DFT results

| compound | space group | system | method | remark | result |
|---|---|---|---|---|---|
| Sn₂Pb₃Se₄Te | R3m, rhombohedral | - | r2SCAN | doubtful | mean nearest-neighbour distance 3.064 Å |
| Mg₂SeTe | R3̄m, rhombohedral | ε_biax = -2.4% in the (0001) plane, all other strains zero | r2SCAN | - | mean nearest-neighbour distance 2.778 Å; shortest Mg nearest-neighbour distance 2.745 Å; longest Mg bond length in the first coordination shell 2.878 Å |
| TaNbN2 | P-6 | on the lattice of TaWN2 | r2SCAN | - | mean nearest-neighbour distance 2.077 Å; average Nb-site bond length (first coordination sphere) 2.101 Å |
| Pb₃Zn₂Te₅ | I4̄m2, tetragonal | in the Zn₂Hg₃Te₅ lattice | r2SCAN | - | mean nearest-neighbour distance 2.698 Å; average distance from the Pb site to its 4 nearest neighbors 2.940 Å |